Computed values

bcc Ta(100)/cubic BaSe(100) by r²SCAN+rVV10 with HSE06 band edges (remark: this method failed a lab check: a barrier's change between two metals on one substrate) -> φBn 0.307 eV, φBp 2.36 eV
MnRh/a-Al2O3 by r²SCAN with HSE06 band edges (remark: a learned potential made the glass; doubtful) -> φBp 3.83 eV
trigonal TiSe2(0001)/zinc-blende ZnTe(110) interface by r²SCAN+rVV10 -> minimum interfacial distance 3.46 angstrom, interface dipole 0.259 eV
orthorhombic PdGe(011)/cubic TiN(100) interface by r²SCAN+rVV10 -> work of interfacial separation 1.33 J/m², minimum interfacial distance 2.10 angstrom, work function of PdGe minus that of TiN 1.77 eV
a-Nb0.6Al0.4O2.1 on 4H-SiC by dielectric-dependent PBE0 (remark: a learned potential made the glass) -> theoretical insulator bandgap Eg 5.63 eV
Pbam PbZrO3(100) on P42/mnm SnO2(100), fit 2 by r²SCAN+rVV10 -> work of interfacial separation 0.799 J/m², minimum interfacial distance 2.00 angstrom, interface dipole -1.21 eV
tetragonal ZnF2(110)/tetragonal HgCdTe2(100) [zincblende (110)] junction, fit 3 by r²SCAN+rVV10 with HSE06 band edges -> valence-band edge of ZnF2 above that of HgCdTe2 -4.33 eV, conduction-band edge of ZnF2 above that of HgCdTe2 1.39 eV
fcc Pb(111)/hexagonal Mg(0001) interface, fit 2 by r²SCAN+rVV10 -> work of interfacial separation 1.12 J/m², minimum interfacial distance 3.06 angstrom, work function of Pb minus that of Mg -0.146 eV
Ag(111)/Ti-ended Ti2SnC(0001) (211 MAX type) interface by r²SCAN+rVV10 -> work of separation (WoS) 3.33 J/m², effective work of adhesion min(W_sep, 2γ_metal) 2.48 J/m², equilibrium contact angle 0 degrees, vertical distance across the interface 2.47 angstrom
cubic ZrO2(110)/perovskite YCrO3(100) interface by r²SCAN+rVV10 -> work of interfacial separation 2.33 J/m², minimum interfacial distance 2.05 angstrom, interface dipole -0.855 eV
hexagonal SrP(10-10)/tetragonal Rb2HgO2(001) interface by r²SCAN+rVV10 -> work of interfacial separation 0.459 J/m², minimum interfacial distance 2.50 angstrom, interface dipole 2.69 eV
cubic ZrMo2(100)/tetragonal FeNi(001) interface by r²SCAN+rVV10 -> work of interfacial separation 4.36 J/m², minimum interfacial distance 2.44 angstrom, work function of ZrMo2 minus that of FeNi -0.974 eV
fcc Co(100)/CdSb-type ZnAs(100) interface by r²SCAN+rVV10 -> minimum interfacial distance 2.32 angstrom, interface dipole -0.234 eV
F-43m NbRuSb(110) on P-4m2 Si3Ge(112) [diamond structure (110)] by r²SCAN+rVV10 -> work of interfacial separation 2.52 J/m², minimum interfacial distance 2.45 angstrom, interface dipole -1.02 eV
YOI/BiTeBr bilayer by r²SCAN+rVV10 -> interlayer binding energy 9.79 meV/Å^2, d_interlayer 3.64 angstrom, interface dipole -0.0215 eV
SrS3 (space group Pc) by r²SCAN -> elastic shear modulus 13 GPa, modulus of elasticity 35 GPa